{"formula": "trigonal NNbTa", "sg": "P-3m1", "case": "Nb_i^{0} defect, 24 atoms/cell", "xc": "r2SCAN+D3(BJ)", "electronic DOS in a window of about ±0.4 eV centered on the Fermi energy [states/eV per atom]": 0.473}
{"formula": "hexagonal Se2V", "sg": "P63/mmc", "case": "Vac_V^{0} defect (site 1 of 2), 36 atoms/cell", "xc": "r2SCAN+D3(BJ)", "electronic DOS in a window of about ±0.4 eV centered on the Fermi energy [states/eV per atom]": 0.458, "spin polarization near the Fermi level [%]": 24.37, "total spin moment m_s of the cell [μB]": 9.02, "maximum atom-resolved spin moment [μB]": 1.238}
{"formula": "tetragonal Ca2GaIr2Si", "sg": "P4mm", "case": "Y_Ca defect (8-fold site), substituted fraction x = 1/8", "xc": "rev-vdW-DF2", "electronic DOS in a window of about ±0.4 eV centered on the Fermi energy [states/eV per atom]": 0.437}
{"formula": "monoclinic PdSb4Si2Ti8", "sg": "C2", "xc": "HSE12s", "electronic DOS in a window of about ±0.4 eV centered on the Fermi energy [states/eV per atom]": 0.628}
{"formula": "monoclinic CuMnSrTe3", "sg": "P21/m", "xc": "DFT-r2SCAN", "electronic DOS in a window of about ±0.4 eV centered on the Fermi energy [states/eV per atom]": 0.479, "spin polarization near the Fermi level [%]": 66.91, "maximum atom-resolved spin moment [μB]": 4.327}
{"formula": "YAg5", "sg": "F-43m", "case": "neutral Ag-on-Y antisite, 24-atom cell", "xc": "DFT (LDA)", "electronic DOS in a window of about ±0.4 eV centered on the Fermi energy [states/eV per atom]": 0.441}
{"formula": "orthorhombic CGe3Si6", "sg": "Imm2", "case": "Si_Ge^{0} defect (site 1 of 3), 50 atoms/cell", "xc": "r2SCAN+D3(BJ)-ATM", "electronic DOS in a window of about ±0.4 eV centered on the Fermi energy [states/eV per atom]": 0.050}
{"formula": "tetragonal CCoLa", "sg": "P42/mmc", "xc": "DFT-PBEsol", "electronic DOS in a window of about ±0.4 eV centered on the Fermi energy [states/eV per atom]": 0.728}
{"formula": "triclinic LaPdZn11", "sg": "P-1", "case": "Hg_Zn defect (next to 1 Pd and 9 Zn), substituted fraction x = 1/22", "xc": "DFT-HSE06", "electronic DOS in a window of about ±0.4 eV centered on the Fermi energy [states/eV per atom]": 0.288}
{"formula": "tetragonal BiInO2Sc", "sg": "I4mm", "xc": "DFT-r2SCAN", "electronic DOS in a window of about ±0.4 eV centered on the Fermi energy [states/eV per atom]": 0.194, "mixing energy relative to Sc2BiO2 and In2BiO2 in the I4/mmm structure [meV/atom]": 4.471}
{"formula": "Pt3Ni2Al", "sg": "Cmmm", "xc": "DFT-HSE06", "electronic DOS in a window of about ±0.4 eV centered on the Fermi energy [states/eV per atom]": 0.253, "spin polarization near the Fermi level [%]": -21.98}
{"formula": "rhombohedral AlCMo2", "sg": "R3m", "case": "B_C defect, 14.3% B-doped", "xc": "DFT (LDA)", "electronic DOS in a window of about ±0.4 eV centered on the Fermi energy [states/eV per atom]": 0.558}
{"formula": "Ti4MnSe8", "sg": "R-3m", "xc": "mBEEF", "remark": "doubtful", "electronic DOS in a window of about ±0.4 eV centered on the Fermi energy [states/eV per atom]": 0.445, "spin polarization near the Fermi level [%]": 61.11}
{"formula": "triclinic HfNiZn11", "sg": "P-1", "xc": "DFT-PBEsol", "electronic DOS in a window of about ±0.4 eV centered on the Fermi energy [states/eV per atom]": 0.317}
{"formula": "cubic Ag3AsO4", "sg": "P-43n", "case": "Hg_Ag defect, 16.7% Hg-doped", "xc": "DFT-PBEsol", "electronic DOS in a window of about ±0.4 eV centered on the Fermi energy [states/eV per atom]": 0.110}
{"formula": "hexagonal In2MgP2", "sg": "P63/mmc", "case": "Sn_P defect, substituted fraction x = 1/16", "xc": "r2SCAN+SOC", "electronic DOS in a window of about ±0.4 eV centered on the Fermi energy [states/eV per atom]": 0.116}
{"formula": "cubic CuMg2Ni", "sg": "Fm-3m", "case": "Ir_Cu defect, substituted fraction x = 1/8", "xc": "SCAN+rVV10", "electronic DOS in a window of about ±0.4 eV centered on the Fermi energy [states/eV per atom]": 0.447}
{"formula": "Ta4Nb4Co", "sg": "I4/mmm", "xc": "TM", "electronic DOS in a window of about ±0.4 eV centered on the Fermi energy [states/eV per atom]": 1.037}
{"formula": "cubic Pd7Sn", "sg": "Fm-3m", "case": "Pb_Sn defect, substituted fraction x = 1/4", "xc": "OFR2", "electronic DOS in a window of about ±0.4 eV centered on the Fermi energy [states/eV per atom]": 1.113}
{"formula": "hexagonal In3Mg2Ni3", "sg": "P63/mcm", "case": "Si_In defect, substituted fraction x = 1/12", "xc": "DFT-PBEsol", "electronic DOS in a window of about ±0.4 eV centered on the Fermi energy [states/eV per atom]": 0.379}
{"formula": "Hf2CSe", "sg": "P63/mmc", "case": "neutral Se-on-C antisite, 32-atom cell", "xc": "TM", "electronic DOS in a window of about ±0.4 eV centered on the Fermi energy [states/eV per atom]": 0.289}
{"formula": "cubic PdZn7", "sg": "Fm-3m", "xc": "DFT-PBEsol", "electronic DOS in a window of about ±0.4 eV centered on the Fermi energy [states/eV per atom]": 0.255}
{"formula": "tetragonal Bi5Ca8S", "sg": "I-4", "case": "Pb_Bi defect (site 1 of 2), substituted fraction x = 1/10", "xc": "DFT-r2SCAN", "electronic DOS in a window of about ±0.4 eV centered on the Fermi energy [states/eV per atom]": 0.346}
{"formula": "CGaMo2 MAX phase", "case": "In_Mo defect, substituted fraction x = 1/16", "xc": "DFT-HSE06", "electronic DOS in a window of about ±0.4 eV centered on the Fermi energy [states/eV per atom]": 0.430}
{"formula": "tetragonal Nb2Rh9Zn", "sg": "P4/mmm", "case": "Ti_Nb defect, 12.5% Ti-doped", "xc": "DFT (LDA)", "electronic DOS in a window of about ±0.4 eV centered on the Fermi energy [states/eV per atom]": 0.894}
{"formula": "rhombohedral Ir2PdSn4", "sg": "R-3m", "case": "Pb_Sn defect (6-fold site), substituted fraction x = 1/16", "xc": "r2SCAN+rVV10", "electronic DOS in a window of about ±0.4 eV centered on the Fermi energy [states/eV per atom]": 0.397}
{"formula": "LaGeI", "sg": "P-3m1", "case": "neutral O interstitial, 24-atom cell", "xc": "r2SCAN+rVV10", "electronic DOS in a window of about ±0.4 eV centered on the Fermi energy [states/eV per atom]": 0.231}
{"formula": "Sc4Pt2AgZn", "sg": "R-3m", "case": "neutral Sc-on-Pt antisite, 32-atom cell", "xc": "MS-PBEl", "electronic DOS in a window of about ±0.4 eV centered on the Fermi energy [states/eV per atom]": 0.710}
{"formula": "SrCaHf2Sb4", "sg": "P2/m", "xc": "revTPSS", "electronic DOS in a window of about ±0.4 eV centered on the Fermi energy [states/eV per atom]": 0.253}
{"formula": "tetragonal Co2InLa10Sn", "sg": "I4/mmm", "xc": "DFT-PBEsol", "electronic DOS in a window of about ±0.4 eV centered on the Fermi energy [states/eV per atom]": 1.179}
{"formula": "orthorhombic Au2SbSr2", "sg": "Immm", "case": "Bi_Sb defect, 25% Bi-doped", "xc": "SCAN", "electronic DOS in a window of about ±0.4 eV centered on the Fermi energy [states/eV per atom]": 0.404}
{"formula": "monoclinic Pt2SSe5Ta", "sg": "Cm", "case": "V_Ta^{0} defect, 36 atoms/cell", "xc": "HISS", "electronic DOS in a window of about ±0.4 eV centered on the Fermi energy [states/eV per atom]": 0.147}